Computed values

At the PET-OMat-S+D3(BJ) (machine-learned potential) level, the neutral Se vacancy in Hf2S4Se2Zr (C2/m) (27-atom cell, μ_i = μ_i(pure element)) shows a formation energy of 3.01 eV.
According to DFT (PBE), the neutral O vacancy in tetragonal O2Zr (24-atom supercell, Zr-rich conditions) (remark: doubtful: it includes the strain energy of another functional's geometry) has a formation energy of 0.62 eV.
At the DFT (PBE) level, neutral antisite Mo on the W sublattice (next to 3 Se and 3 Te) in MoSe3TeW (P3m1) (36-atom cell, μ_i = μ_i(pure element)) (remark: doubtful: it includes the strain energy of another functional's geometry) shows a formation energy of -0.55 eV.
At the PET-OMAD-S (machine-learned potential) level, the neutral Al vacancy (site 1 of 2) in Al4Ni3 (P-1) (35-atom supercell, Al-rich conditions) shows a formation energy of 2.63 eV.